Calculations on a Bi-on-Cd substitution (Bi(Cd)) (site 1 of 2) in CdHgSSe (Pm) (1/8 substitution) with DFT-LDA (remark: doubtful: it includes the strain energy of another functional's geometry) yield a substitutional energy of 1.8 eV.
With SevenNet-0 (machine-learned potential), we obtain for a Pd-on-Pt substitution (Pd(Pt)) (site 1 of 2) in D022 VPt3 (1/24 substitution) a substitutional energy of 0.2 eV.
With GGA-PBEsol, we obtain for a Mn-on-Cu substitution (Mn(Cu)) in Ir4Cu3O12 (Im-3) (1/6 substitution) (remark: doubtful) a substitutional energy of -2.2 eV.
Calculations on MnC6N6H8O2 (C2/m) with r²SCAN yield a largest single-site spin moment (m_max) of 4.380 μB.
Calculations on Cs2CaCl2I2 (I4/mmm) with GGA-PBEsol yield an isotropic shear modulus μ (Hill approximation) of 7.12 GPa, an E_Hill of 18.61 GPa, an elastic stiffness coefficient c11 of 38.45 GPa, an elastic stiffness coefficient c12 of 12.17 GPa and an elastic stiffness coefficient c13 of 5.14 GPa.
With GGA-PBEsol, we obtain for the (101) facet of RuAl2 (I4/mmm) (5.9 Å thin film) a WF of 4.4 eV.
Calculations on La2Ru3Co (R-3m) with r²SCAN yield a D(E) averaged from about 0.4 eV below to about 0.4 eV above E_F of 0.929 states/eV per atom, a near-E_F spin polarization of -19.42 % and a largest single-site spin moment (m_max) of 1.515 μB.
Calculations on a neutral In vacancy defect (Vac(In)) (site 4 of 5) in ScIn5N6 (P3m1) (supercell of 36 atoms) with r²SCAN yield a cell spin magnetic moment of 3 μB and a largest single-site spin moment (m_max) of 0.585 μB.
Calculations on the (0001) surface of TiPt2Al4 (R-3m) (13.8 Å film) with GGA-PBEsol yield a surface formation energy of 1.7 J/m^2.
With vdW-DF-cx, we obtain for the (11-20) surface of RbFeO6I (P312) (5.0 Å film) an electron affinity of 5.9 eV.
Calculations on a Li-on-Ge substitution (Li(Ge)) in Fe13Ge3 (Pm-3m) (1/6 substitution) with PBEsol+DMFT yield a largest persistent d-electron local moment in the paramagnet of 2.283 μB and a max. instantaneous d moment of 2.560 μB.
Calculations on a Cd-on-Sn substitution (Cd(Sn)) in α-SnS (1/16 substitution) with r²SCAN+rVV10 yield a substitutional energy of 0.2 eV.
Calculations on a Pb-on-Sn substitution (Pb(Sn)) (site 3 of 3) in Bi2Sn3As6 (Cm) (1/9 substitution) with PET-OMat-S (machine-learned potential) yield a substitutional energy of 0.0 eV.
With LAK, we obtain for a Bi-on-Au substitution (Bi(Au)) in B11 TiAu (P4/nmm) (with 25% bismuth) a D(E) averaged from about 0.4 eV below to about 0.4 eV above E_F of 0.930 states/eV per atom.
With HSE, we obtain for the (100) facet of Cs2MgCl4 (I4/mmm) (10.1 Å thin film) a surface formation energy of 0.2 J/m^2.
With HSE, we obtain for Ti substituting for Sc (next to 6 Cl) in Sc7BCl12 (R-3) (1 in 14) (remark: doubtful: the cells may be in different spin or electronic states, so their differences needn't come from the stated change) a D(E) averaged from about 0.4 eV below to about 0.4 eV above E_F of 0.087 states/eV per atom, a near-E_F spin polarization of 0.90 % and a cell spin magnetic moment of 3 μB.